| compound | system | functional | remark | ε(+3/+2) − E_VBM, a-InGaZnO₄ [eV] |
|---|---|---|---|---|
| C_O with an additional H near the a-SiO₂/a-InGaZnO₄ interface, model 2 | a-InGaZnO₄ side of interface 1, d = 3.7 Å | TASK | one site in one model; a metastable level in HSE06; the glass itself may hold the carrier; includes a wider rearrangement of the stack; an unsure charge correction; the same calculation in HSE06 missed its lab check | 2.15 |